Simulation summary

crystal, symmetry, case, method, remark, result
amorphous Al2O3 with 7.2 OH per nm², -, "tricarbonyl(trimethylenemethane)ruthenium adsorbed on a full inhibitor layer of bis(dimethylamino)dimethylsilane (bound by SiMe2(NMe2)2 + H* → SiC4H12N* + C2H7N; 1.8 per nm²), less one molecule per cell,, 1.11 nm² cell", r2SCAN+rVV10, one patch of a glass that a learned potential made; the slab has a lower form, nearest-neighbor distance from the molecule's O to surface Al 2.43 Å; height of the precursor's Ru relative to the undisturbed layer's topmost non-H atom -0.4 Å; total Bader charge of the adsorbed molecule 0.01 e
N at the Ir(111)/TaN(0001) coincidence interface with Ta-terminated WC-type TaN, -, "one solute atom per 1.02 nm², matched at 16:13 surface cells, rotated by 13.9°, TaN strained by 2.7% and 2.7%", r2SCAN, "not checked against measurements; an idealized interface, with no sites tried inside the TaN", segregation energy from interstitial solution in bulk iridium to the energetically most favourable site (negative if bound) -3.09 eV
surface decomposition of CH3C* to CH2C* + H* on the Si termination of tetragonal-phase WSi2(112), -, -, harmonic transition-state theory on rev-vdW-DF2, this method missed its lab check on barriers, log10 of the rate constant of the forward reaction in s⁻¹ at 200 °C 1.0; log10 of the rate constant of the forward reaction in s⁻¹ at 300 °C 3.1; log10 of the rate constant of the forward reaction in s⁻¹ at 400 °C 4.6
solid In(acac)(Me)2, -, "molecular crystal, space group P-1, 2 formula units per primitive cell", rev-vdW-DF2, this method missed its lab check on differences between like compounds, zero-point energy contribution to the sublimation enthalpy -4.7 kJ mol⁻¹
gas-phase reaction SeMeCl → SeMe + Cl, -, -, PBE0-D3(BJ), -, "Se-Cl bond length to the leaving ligand in the reactant 2.163 Å; total Mayer-Wiberg bond order to the leaving ligand 0.93; relaxed force constant of the cleaved bond, before cleavage 258 N/m; Σq_Bader over the atoms of the leaving ligand, reactant state -0.37 e; bond snapping energy (electronic, unrelaxed fragments) 281 kJ mol⁻¹"
the aqueous cleavage of the Ga-As bond of Ga(OH)2(H2O)-AsH2 (a cluster model of GaAs) by acid hydrolysis with H3O⁺, -, "2 further explicit waters, etchant at 1 mol/L, hydrolysis", ωB97M-V/C-PCM//B3LYP-D4, "this method missed its lab check; in ωB97M-V/SMD it lies below a neighboring minimum, so is no barrier from that side; includes the metal's uptake of water; the metal may hold too few waters", "ΔG of TS2 vs. separated reactants (Ga–As cleavage, 25 °C) 7.9 kJ mol⁻¹"
gas-phase reaction YCp2(SiMe3) → YCp2 + SiMe3, -, -, a collision-limit estimate on PBE0-D3(BJ), not checked against measurements, log10 of an upper bound on the high-pressure rate constant in s⁻¹ at 200 °C -7.6; log10 of an upper bound on the high-pressure rate constant in s⁻¹ at 300 °C -3.0; log10 of an upper bound on the high-pressure rate constant in s⁻¹ at 400 °C 0.3
the gas-phase dissociative electron attachment e⁻ + PbMe2 → PbMe + CH3⁻, -, -, B2GP-PLYP-D3(BJ)//ωB97X-D3(BJ), not checked against measurements, minimum energy thermochemically required for the reaction at 0 K 1.89 eV
amorphous ternary oxide containing indium and zinc in a mole ratio of 1 to 5, -, "Zn atom (bonded to 4 O; 2.93 Å from the defect) at an O vacancy holding two H (charge 0; as two H on metals; the missing O was bonded to 1 In and 3 Zn; nearest metals Zn at 2.0 Å, Zn at 2.1 Å, In at 2.4 Å, Zn at 2.6 Å and Zn at 2.6 Å)", LAK on r2SCAN geometries, such values missed their lab check; a learned potential made the glass, electric quadrupole interaction constant C_Q(⁶⁷Zn) 16.9 MHz
amorphous InGaZnO4 of low density (5.53 g/cm³), -, "O atom (bonded to 1 In, 1 Ga and 2 Zn; 2.59 Å from the defect) at an O vacancy holding one H (charge -1; as H on metal; the missing O was bonded to 2 In, 1 Ga and 1 Zn; nearest metals Zn at 1.9 Å, Ga at 2.0 Å, In at 2.6 Å, In at 2.8 Å and Ga at 3.2 Å)", LAK on r2SCAN geometries, "such values missed their lab check; a learned potential made the glass; metals trap two of the electrons, and in HSE06 such forms are almost never as stable as charge +1; the sign means little, as η is near 1", electric quadrupole coupling constant C_Q of the O-17 nucleus 3.11 MHz
W(100) without adsorbates, -, "one impact of a neutral 15 eV He atom, incident along the normal, on a line that passes 1.21 Å from W at the top and 1.58 Å from W at the top, slab at 0 K, depths below the host's highest atom, negative above it", r2SCAN molecular dynamics, "one trajectory, not a mean", potential energy gained by the system at time 0.5 fs 0.05 eV; potential energy gained by the system at time 2.9 fs 0.19 eV; potential energy gained by the system at time 5.4 fs 0.55 eV; potential energy gained by the system at time 7.8 fs 1.63 eV; potential energy gained by the system at time 10.5 fs 5.79 eV; potential energy gained by the system at time 14 fs 9.42 eV
the reaction CH3CH2C(C)(O)CHCC* → CH3CH2C(C)O* + CHCC* on Ru(10-15), -, -, optB88-vdW//rev-vdW-DF2, not checked against measurements, ΔE_rxn (species adsorbed separately) -0.46 eV
NO overlayer on Al3Sc(111) with both Al and Sc exposed, -, 1.16 nm² cell, rev-vdW-DF2, not checked against measurements; at best metastable in rev-vdW-DF2, integral adsorption energy per adsorbate at 6.9 nm⁻² (negative if bound) -2.80 eV
O vacancy near the interface of the (001) face of monoclinic HfO2 on amorphous SiO2, -, "1.5 Å into the monoclinic HfO2 from interface 1, at a site bonded to 3 Hf", r2SCAN, one site in one model; shallow levels aren't counted, "stable charge state with the Fermi level at the VBM of monoclinic HfO2 2 e; charge state of lowest formation energy, Fermi level at the CBM of monoclinic HfO2 0.00 e"
TiO2 glass, -, "reaction Ti-O + HF → Ti-F + H-O of one molecule with one Ti-O bond, at one 1.78 Å bond picked for a low transition state, with the attacked Ti bonded to 5 O, and the leaving O to 2 Ti at an angle of 131° to the bond", transition-state theory on r2SCAN+rVV10, "not checked against measurements; a learned potential made the glass; other bonds change too; includes the molecule's move from another atom, where it may react more easily; the attacked bond doesn't fully break; no tunnelling or back reaction", "log₁₀ A (pre-exponential factor A in s⁻¹, with zero-point correction, 25 °C) 13.9; log₁₀ A (pre-exponential factor A in s⁻¹, with zero-point correction, 400 °C) 13.2; log₁₀ A (pre-exponential factor A in s⁻¹, with zero-point correction, 900 °C) 13.0"
CH3C(C)O* → CH3CC* + O* on Cu(111), -, -, rev-vdW-DF2, -, "stretched C-O bond length in the TS geometry (bond breaking) 1.89 Å; imaginary frequency of the transition state (magnitude, rigid slab) 439 cm⁻¹; net Bader charge of the adsorbate at the transition state -1.19 e; ZPE difference between transition state and initial state -0.06 eV"
a regular Si-Si bond near the interface of SiO2 on Si0.75Ge0.25(001) strained to Si, -, "1.6 Å into the Si0.75Ge0.25 from interface 1, total charge 0, reaction: Si-Si + HF → Si-F + H-Si", r2SCAN+rVV10 + transition-state theory with a kT/h prefactor, one path at one site in one model; not checked against measurements, log10 of the ZPE-corrected forward rate constant in s⁻¹ at 125 °C -9.9; log10 of the ZPE-corrected forward rate constant in s⁻¹ at 400 °C -0.4
dissociative ionization of gaseous SnH2(OH)2 to SnH2(OH)⁺ + OH + 2e⁻ by electron impact, -, -, CCSD(T)//ωB97X-D3(BJ), not checked against measurements, minimum energy thermochemically required for the reaction at 0 K 11.50 eV
ruthenium monosilicide, Pm-3m, "C at a vacancy trap on the Ru sublattice, C next to 2 Si and 3 Ru", PBEsol on rescaled r2SCAN geometries, not checked against measurements, "interstitial C–vacancy binding energy without zero-point correction (positive = attractive) 0.90 eV; trapping energy of interstitial carbon at the vacancy (positive if trapping is favourable, including r2SCAN zero-point energy) 0.90 eV"
H-covered AlN(0001), -, "reaction Ga(CH3)3(g) + H* → Ga(CH3)2* + CH4(g) (exchange with a surface group; the molecule's C atom bonds to the surface group's H atom, and the rest of the molecule stays on the surface) at a surface Al atom, H on three top atoms in four, 1.00 nm² cell", r2SCAN+rVV10, not checked against measurements; other bonds change too, barrier height with respect to the start of the path 2.89 eV; apparent barrier referenced to separated reactants 0.91 eV
Si(SiCl3)Cl2⁺ formation from gas-phase Si2HCl5 (e⁻ + Si2HCl5 → Si(SiCl3)Cl2⁺ + H + 2e⁻), -, parent molecule: pentachlorodisilane, r2SCAN-D4//ωB97X-D3(BJ), not checked against measurements, minimum energy thermochemically required for the reaction at 0 K 11.17 eV
gas-phase reaction Zr(CF3)Cl3 → ZrCl3 + CF3, -, -, PBE0-D3(BJ), -, "Zr-C bond length to the leaving ligand in the reactant 2.289 Å; total Mayer-Wiberg bond order to the leaving ligand 0.73; relaxed force constant of the cleaved bond, before cleavage 175 N/m; Σq_Bader over the atoms of the leaving ligand, reactant state -0.57 e; bond snapping energy (electronic, unrelaxed fragments) 295 kJ mol⁻¹"
gas-phase bond fission of CH2Cl2 yielding CH2Cl + Cl, -, -, B2GP-PLYP-D3(BJ)//ωB97X-D3(BJ), not checked against measurements, BDE(0 K) 3.24 eV
tetragonal (P42/nmc) ZrO2 with Ca on 6.25% of the cation sites and compensating vacancies on 3.12% of the O sites, -, "clamped to the polar phase's (111) plane at -2% biaxial strain, in its own lowest orientation, one quasi-random Zr30Ca2O62 cell", PBEsol, "the same calculation in r2SCAN+rVV10 missed its lab check; the tetragonal cell is distorted, and is tetragonal only on average", "mean static relative permittivity at constant strain 38.6; static κ normal to the film at fixed strain, fourfold axis about 55° off the film normal 40.8; minimum principal static dielectric constant (clamped, constant strain) 27.6; intermediate principal value of the clamped static dielectric tensor 39.8; highest principal component of the static clamped-strain permittivity 48.4"
amorphous ternary oxide containing indium and zinc in a mole ratio of 1 to 3, -, "O atom (neighbours Zn at 1.90 Å (which has 4 O), In at 2.12 Å (5 O), Zn at 2.17 Å (5 O), In at 2.18 Å (6 O)), defect-free, quenched sample 3", HSE06 ΔSCF on r2SCAN geometries, not checked against measurements; a learned potential made the glass, O 1s XPS binding energy shift vs. the mean over O atoms in the defect-free film 0.26 eV
SiHF3 on the (111) surface of rhodium, -, -, rev-vdW-DF2, "some starts fell apart, so it may be short-lived", ΔZPE of adsorption 0.02 eV; q_ads (Bader) -0.05 e; adsorption-induced work function change at a coverage of one adsorbate per 1.01 nm² -0.58 eV; largest harmonic frequency of the adsorbed species 2292 cm⁻¹
adlayer of TaCp on Al-terminated Al3Ta(110), -, 1.4 nm² cell, rev-vdW-DF2, not checked against measurements, "integral formation energy per adsorbate at 0.7 nm⁻², Ta(s)/CH4(g)/H2(g) references 5.01 eV; integral formation energy per adsorbate at 1.4 nm⁻², Ta(s)/CH4(g)/H2(g) references 4.59 eV; integral formation energy per adsorbate at 2.9 nm⁻², Ta(s)/CH4(g)/H2(g) references 4.65 eV; integral formation energy per adsorbate at 4.3 nm⁻², Ta(s)/CH4(g)/H2(g) references 5.08 eV"
wurtzite gallium mononitride, P63mc, "(H_{i}–P_{N}) defect complex, charge +1", r2SCAN, such values missed their lab check, "N 1s binding energy shift relative to defect-free bulk in the initial-state approximation (single atom 2.2 Å from the defect centre) 0.90 eV; initial-state N 1s core-level binding energy shift relative to the pristine crystal, averaged over 2 atoms at 2.9 Å from the defect center (lower value of 2 inequivalent site types at that distance) 0.36 eV; nitrogen 1s initial-state chemical shift in binding energy, referenced to the perfect lattice and averaged over the 2 atoms in the higher-valued of 2 distinct sets lying 2.9 Å from the centre of the defect 0.65 eV; N 1s binding energy shift relative to defect-free bulk in the initial-state approximation (single atom 3.8 Å from the defect centre) 0.54 eV; initial-state N 1s core-level binding-energy shift relative to the perfect crystal, averaged over 2 atoms 4.0 Å from the defect center 0.33 eV"
free-standing fluorite-type CeO2 (Fm-3m) nanosheet with (100) faces and 6 cation layers, -, bare, HSE06 on r2SCAN+rVV10 geometries, not checked against measurements, "E_surf (mean of both faces) 1.53 J m-2; energy relative to the bulk cubic (fluorite, Fm-3m) phase 469.5 meV per cation; magnitude of the vacuum-level offset between the two faces 0.00 eV"
HF2⁻-induced splitting of Hf(OH)3-OHf(OH)3 (HfO2 model cluster) at its Hf–O bond under aqueous conditions, -, "3 further explicit waters, etchant at 1 mol/L, a path on which the metal first binds the new group", PBE0-D3(BJ)/SMD//B3LYP-D4, "this method missed its lab check; the change with temperature is unreliable; the metal has fewer neighbors than in many solids, so may react far more easily than its film; the metal may hold too few waters; ωB97M-V's barriers on metals are below measured ones; forms with a further bridge, which can be much lower, were left out", log10 of the Eyring rate constant per bond (s⁻¹) at 80 °C and 1 M etchant 6.6
SiHCl2* → SiHCl* + Cl* on Mo(321), -, -, harmonic transition-state theory on r2SCAN+rVV10//rev-vdW-DF2, the same calculation in rev-vdW-DF2 missed its lab check on barriers, "log10 of the rate constant of the forward reaction in s⁻¹ at 200 °C 12.3; log10 of the rate constant of the forward reaction in s⁻¹ at 300 °C 12.4; log10 of the rate constant of the forward reaction in s⁻¹ at 400 °C 12.4; log10(k_rev/s⁻¹) at 300 °C, per site at unit coverages 1.7"
gas-phase reaction Pd(acac)2 + HF → PdF(acac) + Hacac, -, acac: acetylacetonato, CCSD(T)//PBE0-D3(BJ), not checked against measurements, enthalpy change of the reaction at 298 K 175.9 kJ mol⁻¹